Calculated properties

HSE06 hybrid DFT predicts that substitutional chlorine on the oxygen site (next to 6 Mg) in MnMg6LiO8 (P4/mmm) (1 out of 16) has a total magnetic moment per cell of 9 Bohr magnetons and a largest single-site spin moment (m_max) of 3.824 Bohr magnetons. DFT (PBEsol) gives a neutral vacancy on the cesium sublattice in RbCs2I3 (I4/mmm) (30-atom supercell) a total magnetic moment per cell of 0.945 Bohr magnetons and a largest single-site spin moment (m_max) of 0.075 Bohr magnetons. DFT (PBEsol) predicts that F substituting for O in TiO2 (P6422) (5.56% F) has a total magnetic moment per cell of 0.926 Bohr magnetons and a largest single-site spin moment (m_max) of 0.151 Bohr magnetons. DFT-LDA gives substitutional arsenic on the sulfur site in a sheet of WCu2S4 (x_As = 25%) (remark: doubtful) a total magnetic moment per cell of 0.239 Bohr magnetons and a largest single-site spin moment (m_max) of 0.041 Bohr magnetons. PBEsol+D3(BJ) gives a neutral vacancy on the gallium sublattice (next to 1 Ga and 3 P) in Ga4P3As (R-3m) (32-atom supercell) (remark: doubtful: the moment doesn't fit the electron count, so bands are partly filled on this k-mesh) a total magnetic moment per cell of 0.570 Bohr magnetons and a largest single-site spin moment (m_max) of 0.055 Bohr magnetons. DFT-LDA predicts that a neutral vacancy on the cadmium sublattice in Cd2MgO3 (P-3m1) (24-atom supercell) has a total magnetic moment per cell of 2 Bohr magnetons and a largest single-site spin moment (m_max) of 0.263 Bohr magnetons. r2SCAN meta-GGA predicts that substitutional phosphorus on the oxygen site (next to 1 Al and 2 Ga) in AlGaO3 (Cc) (1 out of 24) has a total magnetic moment per cell of 1 Bohr magnetons and a largest single-site spin moment (m_max) of 0.363 Bohr magnetons. r2SCAN+rVV10 predicts that a neutral vacancy on the molybdenum sublattice in molybdenite (MoS2) (P63/mmc) (24-atom supercell) has a total magnetic moment per cell of 1.938 Bohr magnetons and a largest single-site spin moment (m_max) of 0.280 Bohr magnetons. WC gives substitutional tin on the indium site (site 1 of 2) in In2ZnS4 (I-4) (x_Sn = 10%) (remark: doubtful: the moment doesn't fit the electron count, so bands are partly filled on this k-mesh) a total magnetic moment per cell of 0.750 Bohr magnetons and a largest single-site spin moment (m_max) of 0.115 Bohr magnetons. optB86b-vdW+U predicts that substitutional zinc on the gallium site (next to 1 Ga and 3 Se) in Ga2SeS (P-6m2) (1 out of 16) (remark: doubtful: the moment doesn't fit the electron count, so bands are partly filled on this k-mesh) has a total magnetic moment per cell of 0.546 Bohr magnetons and a largest single-site spin moment (m_max) of 0.058 Bohr magnetons. vdW-DF-cx predicts that a neutral vacancy on the nitrogen sublattice (site 4 of 6) in AlIn2Sc3N6 (P3m1) (36-atom supercell) (remark: doubtful: the moment doesn't fit the electron count, so bands are partly filled on this k-mesh) has a total magnetic moment per cell of 0.871 Bohr magnetons and a largest single-site spin moment (m_max) of 0.171 Bohr magnetons. rev-vdW-DF2 predicts that neutral antisite molybdenum on the tellurium sublattice in Mo2S3Te (P3m1) (24-atom supercell) has a total magnetic moment per cell of 1.996 Bohr magnetons and a largest single-site spin moment (m_max) of 1.305 Bohr magnetons. DFT-LDA gives a neutral vacancy on the indium sublattice (site 2 of 2) in AlGaInN3 (P3m1) (36-atom supercell) (remark: doubtful: the moment doesn't fit the electron count, so bands are partly filled on this k-mesh) a total magnetic moment per cell of 2.066 Bohr magnetons and a largest single-site spin moment (m_max) of 0.741 Bohr magnetons. DFT-LDA gives substitutional arsenic on the tellurium site in antifluorite Li2Te (x_As = 12.5%) (remark: doubtful: the moment doesn't fit the electron count, so bands are partly filled on this k-mesh) a total magnetic moment per cell of 0.740 Bohr magnetons and a largest single-site spin moment (m_max) of 0.137 Bohr magnetons. DFT (PBEsol) gives Se substituting for Cl (next to 4 Br, 4 Cl and 3 La) in La2Cl3Br3 (Pm) (8.33% Se) a total magnetic moment per cell of 1 Bohr magnetons and a largest single-site spin moment (m_max) of 0.450 Bohr magnetons. DFT-LDA predicts that substitutional antimony on the tellurium site in Mo2Se3Te (P3m1) (1 out of 4) (remark: doubtful) has a total magnetic moment per cell of 0.007 Bohr magnetons and a largest single-site spin moment (m_max) of 0.001 Bohr magnetons. r2SCAN meta-GGA gives In substituting for Ti in BaSrTi2O6 (Amm2) (1 in 6) (remark: doubtful: the moment doesn't fit the electron count, so bands are partly filled on this k-mesh) a total magnetic moment per cell of 0.535 Bohr magnetons and a largest single-site spin moment (m_max) of 0.047 Bohr magnetons. revPBE gives substitutional antimony on the tellurium site (next to 6 Pb) in Pb3EuTe4 (Pm-3m) (x_Sb = 6.25%) (remark: doubtful) a total magnetic moment per cell of 27.75 Bohr magnetons and a largest single-site spin moment (m_max) of 6.993 Bohr magnetons. DFT (PBE) predicts that substitutional tantalum on the niobium site in Co4NbTi (F-43m) (1 out of 4) (remark: doubtful) has a total magnetic moment per cell of 6.258 Bohr magnetons. DFT (PBEsol) gives C substituting for N (next to 3 In and 3 Sc) in Sc3InN4 (R-3m) (1 in 16) (remark: doubtful) a total magnetic moment per cell of 0.110 Bohr magnetons and a largest single-site spin moment (m_max) of 0.033 Bohr magnetons. DFT (PBE) predicts that a neutral Al vacancy in ScGa2AlO6 (R3) (40-atom cell) has a total magnetic moment per cell of 3 Bohr magnetons and a largest single-site spin moment (m_max) of 0.257 Bohr magnetons. RPBE gives substitutional lead on the antimony site in schafarzikite-type ZnSb2O4 (1 out of 8) (remark: doubtful: the cell isn't fully relaxed) a total magnetic moment per cell of 0.996 Bohr magnetons and a largest single-site spin moment (m_max) of 0.246 Bohr magnetons. PBE+D3(BJ) predicts that substitutional niobium on the tungsten site (site 2 of 4) in W4Se5Te3 (P3m1) (1 out of 12) (remark: doubtful: the moment doesn't fit the electron count, so bands are partly filled on this k-mesh) has a total magnetic moment per cell of 0.500 Bohr magnetons and a largest single-site spin moment (m_max) of 0.085 Bohr magnetons. DFT (PBE) gives neutral antisite zinc on the tin sublattice in kesterite SnZnCu2S4 (32-atom supercell) (remark: doubtful) a total magnetic moment per cell of 0.338 Bohr magnetons and a largest single-site spin moment (m_max) of 0.029 Bohr magnetons. DFT-LDA predicts that a neutral vacancy on the silicon sublattice (6-fold site) in Ge3Si3N8 (R-3m) (28-atom supercell) (remark: doubtful: the moment doesn't fit the electron count, so bands are partly filled on this k-mesh) has a total magnetic moment per cell of 2.381 Bohr magnetons and a largest single-site spin moment (m_max) of 0.233 Bohr magnetons. DFT-LDA gives substitutional fluorine on the oxygen site (site 3 of 3) in ZnMg4O5 (R-3m) (1 out of 20) (remark: doubtful) a total magnetic moment per cell of 0.000 Bohr magnetons and a largest single-site spin moment (m_max) of 0.000 Bohr magnetons. DFT (PBEsol) predicts that substitutional bismuth on the niobium site in OsNbLi2O6 (R-3) (1 out of 4) (remark: doubtful) has a total magnetic moment per cell of 2.626 Bohr magnetons and a largest single-site spin moment (m_max) of 0.539 Bohr magnetons. optB88-vdW predicts that substitutional gallium on the silicon site (site 2 of 2) in ScSi2NbO8 (I-4m2) (1 out of 6) (remark: doubtful: the moment doesn't fit the electron count, so bands are partly filled on this k-mesh) has a total magnetic moment per cell of 0.594 Bohr magnetons and a largest single-site spin moment (m_max) of 0.043 Bohr magnetons. DFT-LDA gives a neutral vacancy on the magnesium sublattice (site 2 of 2) in Zn3Mg2O5 (R3m) (30-atom supercell) a total magnetic moment per cell of 1.999 Bohr magnetons and a largest single-site spin moment (m_max) of 0.408 Bohr magnetons. DFT (PBEsol) gives substitutional phosphorus on the sulfur site (next to 1 Mg and 3 Zn) in ZnCdMg2S4 (R3m) (1 out of 16) (remark: doubtful) a total magnetic moment per cell of 1.002 Bohr magnetons and a largest single-site spin moment (m_max) of 0.250 Bohr magnetons. DFT (PBEsol) gives Al substituting for Si in SiO2 (P6322) (1 in 12) a total magnetic moment per cell of 1 Bohr magnetons and a largest single-site spin moment (m_max) of 0.127 Bohr magnetons. DFT (PBE) gives substitutional carbon on the nitrogen site in SrAgN (P42/mmc) (1 out of 8) (remark: doubtful: the k-mesh, or the interpolation on it, may be too coarse) a total magnetic moment per cell of 0.333 Bohr magnetons and a largest single-site spin moment (m_max) of 0.081 Bohr magnetons.